Calculated properties

Formula & Case & Functional & Remark & Permittivity between fields of ±1 MV/cm (along c) & Polarization induced by 1 MV/cm (along c, in the stiffer sense) [μC/cm²] & Energy density stored at 1 MV/cm (along c, in the stiffer sense) [J/cm³] & Polarization induced by 1 MV/cm (along c, in the softer sense) [μC/cm²] & Energy density stored at 1 MV/cm (along c, in the softer sense) [J/cm³] \\
\hline
perovskite modification of PbHfO$_3$ & fully relaxed, space group R3c, pseudocubic a ≤ b ≤ c, single-domain response at constant strain, 0 K & DFT-PBEsol & not checked against measurements; the cell is polar, so this may be a frozen ferroelectric's response & 82.1 & 5.74 & 2.72 & 8.63 & 4.75 \\